DFT results

We ran DFT (r2SCAN) on Ti6FeTe2 (titanium iron telluride) [P-62m] and found that its formation energy is -0.39 eV/atom.
When intermetallic Sc6Rh7Al16 [Fm-3m] is calculated with DFT (r2SCAN), the formation energy is -0.90 eV/atom.
We ran r2SCAN+rVV10 on BaSrAs (barium strontium arsenide) [F-43m] and found that its formation energy is -1.07 eV/atom.
When K2Y2SnS6 [C2/m] is calculated with r2SCAN+rVV10, the formation energy is -1.71 eV/atom.
We ran DFT (r2SCAN) on intermetallic YIn2 [Cmmm] and found that its formation energy is -0.57 eV/atom.
We ran r2SCAN+rVV10 on arsenic pentachloride [Pmmn] and found that its formation energy is -0.65 eV/atom.
When LuAu3 [Pmmn] is calculated with DFT (r2SCAN), the formation energy is -0.74 eV/atom.
We ran r2SCAN+rVV10 on LiHgSCl [R3m] and found that its formation energy is -1.07 eV/atom.
We ran r2SCAN+rVV10 on La8Bi5Te (lanthanum bismuth telluride) [I-4] and found that its formation energy is -1.19 eV/atom.
We ran DFT (r2SCAN) on intermetallic Sc4FeCo3 [I4/mmm] and found that its formation energy is -0.18 eV/atom.
We ran DFT (r2SCAN) on Ca5In2Si2 (calcium indium silicide) [Cmce] and found that its formation energy is -0.50 eV/atom.
We ran DFT (r2SCAN) on SnGe2O4 [P42/mbc] and found that its formation energy is -1.44 eV/atom.
When intermetallic MnPd5Al2 [I4/mmm] is calculated with DFT (r2SCAN), the formation energy is -0.72 eV/atom.
When intermetallic NiPdCuGa [I-4m2] is calculated with DFT (r2SCAN), the formation energy is -0.34 eV/atom.
We ran DFT (r2SCAN) on AcRhTcO6 [P312] and found that its formation energy is -2.01 eV/atom.
When Zn6Al [P4/nbm] is calculated with DFT (r2SCAN), the formation energy is 0.12 eV/atom.
We ran DFT (r2SCAN) on WNiIr [Imm2] and found that its formation energy is -0.20 eV/atom.
We ran DFT (r2SCAN) on Na3YF8 [Immm] and found that its formation energy is -2.92 eV/atom.
When Ni15AlGe4 [P4/mmm] is calculated with DFT (r2SCAN), the formation energy is -0.28 eV/atom.
We ran DFT (r2SCAN) on AcPtSnO6 (actinium platinum tin oxide) [P-31c] and found that its formation energy is -1.87 eV/atom.
We ran r2SCAN+rVV10 on Mg2Al2S5 (magnesium aluminum sulfide) [P-3m1] and found that its formation energy is -1.45 eV/atom.
When Y6Ni2Ge [Immm] is calculated with DFT (r2SCAN), the formation energy is -0.39 eV/atom.
We ran r2SCAN+U on NaUI4Cl2 [C2] and found that its formation energy is -1.32 eV/atom.
We ran DFT (r2SCAN) on Cs2PtC2 (cesium platinum carbide) [P-3m1] and found that its formation energy is -0.18 eV/atom.
We ran DFT (r2SCAN) on intermetallic Cu2Au6In [C2/m] and found that its formation energy is -0.06 eV/atom.
When ordered Ta2.5Nb0.5Pt [P-4m2] is calculated with DFT (r2SCAN), the formation energy is -0.46 eV/atom.
When Nb2FeB2 (niobium iron boride) [Immm] is calculated with DFT (r2SCAN), the formation energy is -0.61 eV/atom.
When CaMgPBr [R-3m] is calculated with r2SCAN+rVV10, the formation energy is -1.57 eV/atom.
We ran DFT (r2SCAN) on intermetallic Ti2V3Ni [R-3m] and found that its formation energy is -0.13 eV/atom.
We ran DFT (r2SCAN) on Bi24V2O41 [P222] and found that its formation energy is -1.45 eV/atom.
When RbMnAcBr6 (rubidium manganese actinium bromide) [P-31c] is calculated with r2SCAN+U+rVV10, the formation energy is -1.85 eV/atom.
When ordered ScAuSn0.5Si0.5 [Pm] is calculated with DFT (r2SCAN), the formation energy is -0.78 eV/atom.